{"formula": "Ru(C2H5)Cl(CO)3 on Al/Ru-terminated RuAl(110)", "xc": "rev-vdW-DF2", "remark": "a ligand is bound by another atom than usual", "d_min(Ru–Al), adsorbate Ru to surface Al [Å]": 2.58, "shortest adsorbate-surface Ru-Ru bond length [Å]": 2.69, "d_min(C–Ru), adsorbate C to surface Ru [Å]": 1.99, "d_min(C–Al), adsorbate C to surface Al [Å]": 2.32, "d_min(O–Ru), adsorbate O to surface Ru [Å]": 2.23, "d_min(Cl–Ru), adsorbate Cl to surface Ru [Å]": 2.50}